Simulation summary

Task: estimate the transition-state theory on rev-vdW-DF2 with r²SCAN+rVV10's prefactor result for an isolated Nb atom adsorbed on the basal plane of single-layer 1T-ZrS2 (remark: the same calculation in r2SCAN+rVV10 missed its lab check on barriers).
Answer: rate per path of hopping in the easiest direction (25 °C) 2.1e-08 s⁻¹, rate per path of hopping in the easiest direction (100 °C) 0.00027 s⁻¹, rate per path of hopping in the easiest direction (250 °C) 13 s⁻¹ and rate per path of hopping in the easiest direction (400 °C) 5300 s⁻¹

Task: estimate the transition-state theory on HSE06//r²SCAN+rVV10 with r²SCAN+rVV10's prefactor result for a single Na adatom on monolayer 1T-HfS2 (remark: the same calculation in r2SCAN+rVV10 missed its lab check on barriers; the program warned about an electronic state; may depend on the cell and k-mesh).
Answer: rate per path of hopping in the easiest direction (25 °C) 1.9e+10 s⁻¹ and rate per path of hopping in the easiest direction (100 °C) 5.3e+10 s⁻¹

Task: estimate the transition-state theory on RPBE with r²SCAN+rVV10's prefactor result for a single Sb adatom on bare W-terminated WC(0001) (remark: the same calculation in r2SCAN+rVV10 missed its lab check on barriers).
Answer: rate per path of hopping in the easiest direction (25 °C) 75000 s⁻¹, rate per path of hopping in the easiest direction (100 °C) 2.2e+06 s⁻¹, rate per path of hopping in the easiest direction (250 °C) 1.1e+08 s⁻¹ and rate per path of hopping in the easiest direction (400 °C) 9e+08 s⁻¹

Task: estimate the transition-state theory on PBEsol with r²SCAN+rVV10's prefactor result for an isolated Ti atom adsorbed on graphene at +3% biaxial strain (remark: the same calculation in r2SCAN+rVV10 missed its lab check on barriers; a closer site of lower spin may have been missed).
Answer: rate per path of hopping in the easiest direction (25 °C) 1.2 s⁻¹, rate per path of hopping in the easiest direction (100 °C) 600 s⁻¹, rate per path of hopping in the easiest direction (250 °C) 730000 s⁻¹ and rate per path of hopping in the easiest direction (400 °C) 3.7e+07 s⁻¹

Q: What does transition-state theory on RPBE with PBEsol's prefactor give for a single Co atom adsorbed on Ta(110) with 1/4 of the top-layer Ta atoms replaced by Co (remark: not checked against measurements; it's partly embedded in the top layer; functionals disagree on its spin; the slab's magnetism may be an artefact; the added element's arrangement is assumed)?
A: The rate per path of hopping in the easiest direction (25 °C) is 3.4e-05 s⁻¹, the rate per path of hopping in the easiest direction (100 °C) is 0.098 s⁻¹, the rate per path of hopping in the easiest direction (250 °C) is 850 s⁻¹ and the rate per path of hopping in the easiest direction (400 °C) is 130000 s⁻¹.

Q: What does transition-state theory on r²SCAN+rVV10 with PBEsol's prefactor give for a single Ni adatom on W(211) (remark: this method missed its lab check on barriers; the program warned about an electronic state; the slab's magnetism may be an artefact)?
A: The rate per path of hopping in the easiest direction (25 °C) is 4800 s⁻¹, the rate per path of hopping in the easiest direction (100 °C) is 280000 s⁻¹, the rate per path of hopping in the easiest direction (250 °C) is 3e+07 s⁻¹ and the rate per path of hopping in the easiest direction (400 °C) is 3.9e+08 s⁻¹.

Task: estimate the transition-state theory on RPBE result for Ag/Ni(100) (single adatom) (remark: the same calculation in r2SCAN+rVV10 missed its lab check on barriers).
Answer: rate per path of hopping in the easiest direction (25 °C) 8.4e+06 s⁻¹, rate per path of hopping in the easiest direction (100 °C) 1e+08 s⁻¹, rate per path of hopping in the easiest direction (250 °C) 1.7e+09 s⁻¹ and rate per path of hopping in the easiest direction (400 °C) 8.1e+09 s⁻¹

Q: What does transition-state theory on RPBE with r²SCAN+rVV10's prefactor give for a single Cr adatom on Pt(100) (remark: the same calculation in r2SCAN+rVV10 missed its lab check on barriers)?
A: The rate per path of hopping in the easiest direction (25 °C) is 0.0066 s⁻¹, the rate per path of hopping in the easiest direction (100 °C) is 6.2 s⁻¹, the rate per path of hopping in the easiest direction (250 °C) is 15000 s⁻¹ and the rate per path of hopping in the easiest direction (400 °C) is 1.1e+06 s⁻¹.

Q: What does transition-state theory on PBEsol with r²SCAN+rVV10's prefactor give for a single In atom adsorbed on bare Ge(100) in the p(2×2) asymmetric-dimer reconstruction (remark: the same calculation in r2SCAN+rVV10 missed its lab check on barriers; the search for paths was incomplete; the prefactor is assumed, and may be tenfold off)?
A: The rate per path of hopping in the easiest direction (25 °C) is 3.9e+09 s⁻¹, the rate per path of hopping in the easiest direction (100 °C) is 1.4e+10 s⁻¹ and the rate per path of hopping in the easiest direction (250 °C) is 6.2e+10 s⁻¹.

Task: estimate the transition-state theory on RPBE with r²SCAN+rVV10's prefactor result for a lone Ni atom adsorbed on Au(111) with both in-plane lattice constants expanded by 1.5% (remark: not checked against measurements).
Answer: rate per path of hopping in the easiest direction (25 °C) 3.6e+10 s⁻¹ and rate per path of hopping in the easiest direction (100 °C) 9.1e+10 s⁻¹

Q: What does transition-state theory on r²SCAN+rVV10 with PBEsol's prefactor give for isolated Ta(ads) on biaxially strained Ti(0001) (ε = −1.5%, compressive) (remark: not checked against measurements; functionals disagree on its spin; only a scale, as the barrier is under 3 kT)?
A: The rate per path of hopping in the easiest direction (25 °C) is 6.1e+11 s⁻¹, the rate per path of hopping in the easiest direction (100 °C) is 7.2e+11 s⁻¹, the rate per path of hopping in the easiest direction (250 °C) is 8.8e+11 s⁻¹ and the rate per path of hopping in the easiest direction (400 °C) is 9.8e+11 s⁻¹.

Task: estimate the transition-state theory on r²SCAN+rVV10 with PBEsol's prefactor result for S/Hf(0001) (single adatom) (remark: this method missed its lab check on barriers; the slab's magnetism may be an artefact).
Answer: rate per path of hopping in the easiest direction (25 °C) 3.4e+07 s⁻¹, rate per path of hopping in the easiest direction (100 °C) 3.5e+08 s⁻¹, rate per path of hopping in the easiest direction (250 °C) 5e+09 s⁻¹ and rate per path of hopping in the easiest direction (400 °C) 2.2e+10 s⁻¹

Q: What does transition-state theory on r²SCAN+rVV10 give for a single Mn adatom on Cu(100) under 3% of biaxial compression (remark: not checked against measurements)?
A: The rate per path of hopping in the easiest direction (25 °C) is 960000 s⁻¹, the rate per path of hopping in the easiest direction (100 °C) is 2e+07 s⁻¹, the rate per path of hopping in the easiest direction (250 °C) is 6.1e+08 s⁻¹ and the rate per path of hopping in the easiest direction (400 °C) is 4.1e+09 s⁻¹.

Task: estimate the transition-state theory on RPBE with r²SCAN+rVV10's prefactor result for a single H atom adsorbed on clean TiC(100) (remark: the same calculation in r2SCAN+rVV10 missed its lab check on barriers).
Answer: rate per path of hopping in the easiest direction (25 °C) 4.4e-05 s⁻¹, rate per path of hopping in the easiest direction (100 °C) 0.091 s⁻¹, rate per path of hopping in the easiest direction (250 °C) 530 s⁻¹ and rate per path of hopping in the easiest direction (400 °C) 62000 s⁻¹

Q: What does transition-state theory on RPBE with PBEsol's prefactor give for Ge/Mo(100) (single adatom) (remark: the same calculation in r2SCAN+rVV10 missed its lab check on barriers)?
A: The rate per path of hopping in the easiest direction (25 °C) is 2.5e-13 s⁻¹, the rate per path of hopping in the easiest direction (100 °C) is 3.1e-08 s⁻¹, the rate per path of hopping in the easiest direction (250 °C) is 0.020 s⁻¹ and the rate per path of hopping in the easiest direction (400 °C) is 32 s⁻¹.

Q: What does transition-state theory on r²SCAN+rVV10 with PBEsol's prefactor give for Pt/Ir(110) (single adatom) (remark: this method missed its lab check on barriers; the program warned about an electronic state; the slab's magnetism may be an artefact)?
A: The rate per path of hopping in the easiest direction (25 °C) is 0.0013 s⁻¹, the rate per path of hopping in the easiest direction (100 °C) is 1.4 s⁻¹, the rate per path of hopping in the easiest direction (250 °C) is 3900 s⁻¹ and the rate per path of hopping in the easiest direction (400 °C) is 320000 s⁻¹.

Task: estimate the transition-state theory on PBEsol result for Fe/Pd(100) (single adatom) (remark: the same calculation in r2SCAN+rVV10 missed its lab check on barriers).
Answer: rate per path of hopping in the easiest direction (25 °C) 2.3e-07 s⁻¹, rate per path of hopping in the easiest direction (100 °C) 0.0017 s⁻¹, rate per path of hopping in the easiest direction (250 °C) 44 s⁻¹ and rate per path of hopping in the easiest direction (400 °C) 12000 s⁻¹

Task: estimate the transition-state theory on PBEsol with r²SCAN+rVV10's prefactor result for a single W adatom on Ru(0001) with Pd in a quarter of its top layer (remark: not checked against measurements; the added element's arrangement is assumed).
Answer: rate per path of hopping in the easiest direction (25 °C) 1.1e-16 s⁻¹, rate per path of hopping in the easiest direction (100 °C) 5.5e-11 s⁻¹, rate per path of hopping in the easiest direction (250 °C) 0.00017 s⁻¹ and rate per path of hopping in the easiest direction (400 °C) 0.67 s⁻¹

Task: estimate the transition-state theory on RPBE with r²SCAN+rVV10's prefactor result for isolated Pt(ads) on biaxially strained Al(111) (ε = −3%, compressive) (remark: not checked against measurements).
Answer: rate per path of hopping in the easiest direction (25 °C) 3.2e+10 s⁻¹ and rate per path of hopping in the easiest direction (100 °C) 7.7e+10 s⁻¹

Q: What does transition-state theory on HSE06//r²SCAN+rVV10 with r²SCAN+rVV10's prefactor give for an isolated Sn adatom on single-layer MoSe2 (remark: the same calculation in r2SCAN+rVV10 missed its lab check on barriers)?
A: The rate per path of hopping in the easiest direction (25 °C) is 2.8e+08 s⁻¹, the rate per path of hopping in the easiest direction (100 °C) is 1.1e+09 s⁻¹ and the rate per path of hopping in the easiest direction (250 °C) is 5e+09 s⁻¹.

Task: estimate the transition-state theory on r²SCAN+rVV10 result for an isolated W adatom on 2 ML of pseudomorphic Cu on Rh(111) (remark: not checked against measurements; the adatom is metastable, as it's lower once it enters or rearranges the surface; it's partly embedded in the top layer; the program warned about an electronic state; functionals disagree on its spin; the slab's magnetism may be an artefact; the added element's arrangement is assumed; the prefactor is assumed, and may be tenfold off).
Answer: rate per path of hopping in the easiest direction (25 °C) 3.4e+09 s⁻¹, rate per path of hopping in the easiest direction (100 °C) 1.9e+10 s⁻¹, rate per path of hopping in the easiest direction (250 °C) 1.5e+11 s⁻¹ and rate per path of hopping in the easiest direction (400 °C) 5e+11 s⁻¹

Q: What does transition-state theory on HSE06//r²SCAN+rVV10 with r²SCAN+rVV10's prefactor give for a lone tin adatom on a hexagonal BN monolayer (remark: the same calculation in r2SCAN+rVV10 missed its lab check on barriers)?
A: The rate per path of hopping in the easiest direction (25 °C) is 5e+09 s⁻¹, the rate per path of hopping in the easiest direction (100 °C) is 1.8e+10 s⁻¹ and the rate per path of hopping in the easiest direction (250 °C) is 7.7e+10 s⁻¹.